Calculated properties

the gas-phase dissociation InMe(NHtBu) → In(NHtBu) + CH3 by ωB97M-V//ωB97X-D3(BJ) (remark: not checked against measurements) -> bond dissociation energy at 0 K 0.82 eV
elementary step cyclo-C5* → CCCCC* on the Mo(321) surface, ring-C5: a ring of bare carbon atoms by rev-vdW-DF2 (remark: not checked against measurements) -> reaction energy (each species adsorbed separately) -1.94 eV
wurtzite GaN with Zn on 16.7% of the cation sites and Nb on 8.33% of the cation sites, stress-free, one quasi-random Ga36Zn8Nb4N48 cell by HSE (remark: the same calculation in r2SCAN+rVV10 missed its lab check) -> optical permittivity perpendicular to c 5.49, optical permittivity along c 5.67
alpha-quartz SiO2 [P3221], Sn on Si's site next to interstitial O, charge +2, spin 1, about C1 symmetry by DD-PBE0 on HSE06 geometries (remark: such values missed their lab check; not corrected for spin contamination) -> zero-field splitting D (spin-spin part only) 64703 MHz, size of the zero-field splitting E (spin-spin part only) 231 MHz
amorphous In-Zn oxide (In:Zn = 1:1), O atom (bonded to 4 Zn; 3.66 Å from the defect) at interstitial H (charge -1; as a hydroxyl; nearest metals Zn at 2.4 Å, Zn at 2.6 Å, Zn at 2.7 Å, Zn at 2.7 Å and Zn at 2.9 Å) by LAK on r2SCAN geometries (remark: such values missed their lab check; a learned potential made the glass; it may ionize in a larger cell; metals trap two of the electrons, and in HSE06 such forms are almost never as stable as charge +1; includes a lasting rearrangement of the glass) -> quadrupole coupling C_Q of ¹⁷O -1.60 MHz
vacant O site near the boundary between non-crystalline HfO2 and non-crystalline In3GaZn2O8, 1.4 Å into the amorphous HfO2 from interface 2, total charge 0, reaction: the O vacancy + H2 → 2 H on its cations by HISS (remark: one path at one site in one model; not checked against measurements) -> forward barrier 0.23 eV, reverse barrier 1.47 eV, reaction energy (final less initial state) -1.23 eV
first intermediate in the aqueous cleavage of the Si-Si bond of SiH(OH)-Si on an edge of a ten-atom cage cut from silicon and capped with H, as on a (100) face (a cluster model of silicon) by OH⁻, 3 further explicit waters, etchant at 1 mol/L, associative path; at this point: adduct by B3LYP-D4/C-PCM -> Si-Si distance (bond to the leaving group) 2.546 Å
amorphous In-Ga-Zn-O (In:Ga:Zn = 3:2:1), In atom (bonded to 5 O; 3.95 Å from the defect) at interstitial H (charge -1; as a hydroxyl; nearest metals Zn at 2.6 Å, Ga at 2.6 Å, In at 2.8 Å, Ga at 2.9 Å and Zn at 3.3 Å) by r²SCAN (remark: not checked against measurements; a learned potential made the glass; metals trap two of the electrons, and in HSE06 such forms are almost never as stable as charge +1; includes a lasting rearrangement of the glass; without the cell's charged background, about 0.2 eV higher per unit of positive charge; with the core hole its sign may differ) -> initial-state In 1s binding-energy shift (relative to its element's mean in the defect-free film) -0.03 eV, initial-state In 1s binding-energy shift (relative to the same atom without the defect) 0.22 eV
ordered Hf0.5Zr0.5O2 [Pc, No. 7], Zr-site La, polar orthorhombic phase, Hf and Zr in alternate (001) planes, charge +1, spin 1, about C1 symmetry, nucleus: O with 2 Zr at 2.15 to 2.22 Å, 1 Hf at 2.23 Å and 1 O at 2.31 Å, with the most spin by DD-PBE0 on HSE06 geometries (remark: a lower, rearranged state exists; the defect's images may have set the spin's place) -> isotropic ¹⁷O hyperfine coupling a -25.4 MHz, axial ¹⁷O hyperfine coupling b (A∥ = a + 2b) -45.9 MHz, quadrupole coupling eQVzz/h of ¹⁷O -9.08 MHz, net spin on the atom (in its Voronoi cell) 0.581 electrons
N on O's site in amorphous InGaZnO4 (cooled at 3 K/ps), at an O site originally bonded to Ga at 1.87 Å, Zn at 2.06 Å, In at 2.12 Å, Fermi level at the conduction band minimum, against ½N2 and ½O2 by HISS (remark: a learned potential made the glass; not checked against measurements, and a related check on crystals missed; one site in one model) -> formation energy (charge +1) 6.09 eV, formation energy (charge -1) 3.08 eV
HMe-amd adsorbed on Ni/Si-terminated NiSi(111), HMe-amd: N,N'-dimethylacetamidine by rev-vdW-DF2 -> shortest bond from adsorbate N to surface Si 1.76 Å, shortest bond from adsorbate C to surface Si 2.02 Å, longest C-N bond length within the adsorbate 1.57 Å, C-C bond length within the adsorbate 1.52 Å
clean Ir(111) surface, O atom (in C4MoO4; bonded to C; O-C 1.14 Å; one of 2 alike) of reacted Mo(CO)6 (split into C4MoO4 (on Ir) and 2 × CO (on Ir)), 0.98 nm⁻² coverage by PBEsol ΔSCF on r2SCAN+rVV10 geometries (remark: its lab check passed, but had no case like this; other products may be lower) -> core-level O 1s binding energy (from the Fermi level, calibrated to one measured line) 532.00 eV
adlayer of acac on Rh(211), 1.78 nm² cell, acac: acetylacetonate by rev-vdW-DF2 (remark: not checked against measurements) -> mean formation energy per adsorbate (3.9 per nm², against CH4(g), H2O(g) and H2(g)) 4.65 eV
LiPtGa2 intermetallic [Fm-3m, No. 225] by r2SCAN+SOC (remark: not checked against measurements) -> product ρλ of resistivity and mean free path (constant mean free path) 11.8 ×10⁻¹⁶ Ω m²
bare TiN(100), MoCl5 adsorbed on a full inhibitor layer of ethanol (bound by EtOH → C2H5O* + ½ H2; 6.7 per nm²), 1.78 nm² cell, gas at 10 Pa by transition-state theory on r2SCAN+rVV10 (remark: not checked against measurements; each molecule is taken to wait as the bound ion; the adsorbed precursor is ionized, so this holds only at about one per cell; with estimated vibrations) -> log10 of the equilibrium fractional coverage by the intact molecule, ignoring reactions (400 °C) -2.0
pair of neutral Cu and I atoms in vacuum, lowest-lying state found, central collision (b = 0), energy in the centre-of-mass frame by scalar-relativistic CCSD(T) (remark: not checked against measurements) -> distance of closest approach (at 1000 eV) 0.636 Å
niobium silicide NbSi2 [P6_222, No. 180], Si–vacancy pair on the Nb sublattice by PBEsol + transition-state theory with r2SCAN vibrations (remark: the same calculation in r2SCAN missed its lab check on diffusion in compounds; a lower path may exist) -> log10 of the defect's own diffusion coefficient in cm²/s at 300 °C (in the basal plane) -40.1
MeOH adsorbed on fluorinated bixbyite In2O3(111), with 3.4 bridging F per nm², adsorbed as the whole molecule, 0.56 per square nanometre by r2SCAN+rVV10 -> shortest bond from adsorbate O to surface In 2.25 Å, shortest hydrogen bond (O-H···F, from the adsorbate's H to the acceptor) 1.58 Å, largest change in O-H bond length on adsorption 0.034 Å, largest change in C-O bond length on adsorption 0.020 Å, largest change in C-H bond length on adsorption -0.008 Å
W [Im-3m, No. 229], H at a vacancy trap site, hydrogen with 5 W in its first coordination shell by RPBE on rescaled r2SCAN geometries -> binding energy of interstitial H to the vacancy (positive if they attract, without zero-point energy) 1.20 eV
hydrogen-terminated silicon (110) with one Si-H bond per top-layer atom, etch step (*Si)(*SiH)2SiF + HCl(g) → (*Si)(*SiH)SiClF + *SiH2 (HCl breaking the Si-Si chain bond), 1.25 nm² slab model by r2SCAN+rVV10 -> length of the new Si-Cl bond in the product 2.09 Å, length of the new Si-H bond in the product 1.50 Å
4H-SiC, C-site O, 4H polytype, charge +1, spin 1/2, on the hexagonal site of C, about Cs symmetry, nucleus: C with 4 Si at 1.88 to 1.90 Å, 4.59 Å from the atom with the most spin, mean of 2 alike by r2SCAN on HSE06 geometries (remark: in a test radical the isotropic part was over 25% off the all-electron value) -> isotropic ¹³C hyperfine coupling a 19.2 MHz, axial ¹³C hyperfine coupling b (A∥ = a + 2b) 0.99 MHz
gas-phase reaction cyclo[C(CH3)(SiI3)CHCHCHCH] → cyclo[C(CH3)(SiI2)CHCHCHCH] + I by ωB97M(2)//PBE0-D3(BJ) (remark: not checked against measurements) -> reaction enthalpy at 298 K 296.3 kJ/mol
gas-phase formation of Ir(C2H5)(CO)3 and Zn(C2H5)Cl from IrCl(CO)3 and Zn(C2H5)2 via ligand exchange by ωB97X-D3(BJ) -> Ir-Cl distance (reacting bond in the first reactant) 2.33 Å, Ir-Cl Mayer bond order (reacting bond in the first reactant) 0.75, Hirshfeld charge on the Ir in the first reactant 0.00 e, Zn-C distance (reacting bond in the second reactant) 1.96 Å, Zn-C Mayer bond order (reacting bond in the second reactant) 0.97, Hirshfeld charge on the Zn in the second reactant 0.48 e
gaseous Nb(NtBu)(OH)⁺, cation of: (tert-butylimido)(hydroxo)niobium by ωB97M-V//ωB97X-D3(BJ) -> ground-state spin multiplicity 2